First-principles data

- Co$_3$PdPt$_2$ (space group Amm2): r²SCAN net moment 1.22 μB per atom
- Pb$_2$SiGe$_2$ (space group Cm), [100] axis strained by +2%, remaining dimensions unchanged: GGA-PBEsol energy relative to the unstrained cell 2.936 meV/atom, uniaxial stress, positive in tension 1.674 GPa
- NpH$_3$ (space group P$\bar{3}$m1), +1.2% (0001) biaxial strain: MACE-MPA-0 (machine-learned potential) (remark: doubtful) volume 10.1 Å³ per atom
- S2I (space group C2/m): evGW0@r2SCAN theoretical smallest direct gap 1.668 eV
- ZrPd$_3$Ge$_2$Si$_2$ (space group Pm), in the ZrCo$_3$Ge$_2$Si$_2$ lattice: r²SCAN elastic Debye temperature 327.2 K
- L12 TiPd$_3$, -1.2% uniaxial strain parallel to [111]: MACE-MPA-0 (machine-learned potential) energy relative to the unstrained cell 1.980 meV/atom, uniaxial stress, positive in tension -3.518 GPa
- LiSbF$_6$ (space group Fm$\bar{3}$m): r²SCAN density 3.446 g/cm³, mean distance to the nearest neighbour 1.903 Å, lattice constant a 7.763 Å, mean distance from the Li site to its 6 nearest neighbours 1.991 Å
- Ta$_3$NbW$_2$C$_3$ (space group P3m1): WC (remark: doubtful: it includes the strain energy of another functional's geometry) energy of formation -0.48 eV per atom
- Mn$_3$CoIn$_4$ (space group P4/mmm): MACE-MPA-0 (machine-learned potential) lowest optical phonon at the zone centre (negative if imaginary) 53.17 cm⁻¹
- Ba$_2$LaSbO$_6$ (space group R$\bar{3}$), -1% (0001) biaxial strain: rSCAN hole mass (harmonic mean over directions) 7.600 m_e, energy relative to the unstrained cell 2.315 meV/atom, mean in-plane stress, positive in tension -2.125 GPa
- CoNi$_5$Cu$_4$ (space group P4/mmm): vdW-DF-C09 (remark: doubtful: the average over energy may be far from the value at the Fermi level itself, and can even change the other way) density of states within about 0.2 eV of the Fermi level 1.111 states/eV per atom
- AuAgNi$_6$In$_4$ (space group P3m1): r²SCAN reflectance at 589 nm 50.47 %, refractive index at 589 nm 2.266, extinction coefficient at 589 nm 2.763, refractive index at 193 nm 1.299, extinction coefficient at 193 nm 2.049
- RuPtAl$_2$ (space group P4/mmm): GGA-PBEsol density of states within about 0.2 eV of the Fermi level 0.172 states/eV per atom, mean Fermi velocity 7.646 10⁵ m/s, shear modulus (Hill average) 121.1 GPa, Young's modulus (Hill average) 306.9 GPa, elastic constant C11 379.6 GPa, elastic constant C12 135.6 GPa
- BI3 (space group P63/m), at 8 GPa: rev-vdW-DF2 hole mass (harmonic mean over directions) 0.513 m_e
- Pb$_4$Mg$_2$Se$_5$Te (space group P$\bar{3}$m1): LDA energy of formation -0.67 eV per atom
- Mn$_4$Co$_3$Ni (space group Amm2), in the Ti$_4$Co$_3$Ni lattice: GGA-PBEsol density of states within about 0.2 eV of the Fermi level 1.007 states/eV per atom, spin polarisation near the Fermi level 25.82 %, largest spin moment on one atom 3.312 μB